Simulation summary

gaseous OCHNCO was studied in PBE0-D3(BJ), where its d_min(C-O) equals 1.150 angstrom, its longest C-O bond length equals 1.19 angstrom, its d_min(C-N) equals 1.220 angstrom, its longest C-N bond length equals 1.40 angstrom and its r(C–H) equals 1.10 angstrom.